Computed values

an O dangling bond (backed by one Si) near the interface of SiO2 on Si(001) under 1.5% biaxial compression (5.4 Å into the amorphous SiO2 from interface 1) was studied in HSE06 (remark: one site in one model; one charge is only metastable; a nearby site is lower; a lower state of another sort isn't counted; this method missed its lab check), where its vertical level above valence band of Si (charge 0 to -1) equals 0.87 eV, its relaxation energy after the vertical transition (charge 0 to -1) equals 1.10 eV and its mass-weighted displacement ΔQ between the charge states (0/-1) equals 2.5 amu^½ Å.